Simulation summary

compound	system	theory	restoring force on SiHF at 11.8 fs [eV/Å]	restoring force on SiHF at 23.8 fs [eV/Å]	restoring force on SiHF at 40.3 fs [eV/Å]	restoring force on SiHF at 65.8 fs [eV/Å]	restoring force on SiHF at 106.3 fs [eV/Å]	restoring force on SiHF at 154.28 fs [eV/Å]
H/Si0.5Ge0.5(100)-(2×1) (1 H per dimer atom) + HF (3.3 nm⁻²)	recoil ejection of SiHF from the surface, SiHF with 2 Si-Ge bonds to the surface given 5.479 eV of translational energy straight out along the normal, its Si starting 3.13 Å under the highest atom, single run in a 1.22 nm² cell at 0 K	r²SCAN molecular dynamics	2.81	3.20	2.82	1.10	0.07	0.20